Calculated properties

| Compound | Space group | System | Theory | Remark | Potential energy over the perfect crystal's (at the trajectory's highest frame) [eV] |
|---|---|---|---|---|---|
| cubic elemental silicon | Fd3̄m | silicon recoil atom, struck atom bonded to 4 Si, 14.3 eV transferred, single event, 144 atoms per cell, 0 K, initial momentum along [0.77 -1 0.16], 43° off the direction to a bonded atom, Si lying 3.8 Å downrange at a lateral offset of 0.7 Å | PBEsol on r2SCAN geometries | not checked against measurements | 10.17 |